r²SCAN gives a F–Si defect pair (F_C–Si_C) in 4H-carborundum (P6₃mc) (4H polytype, charge +3, C1 symmetry, atom: the defect's F, with 2 Si as neighbours) (remark: the structure may be metastable in r2SCAN) a Si–F–Si valence angle of 116 degrees.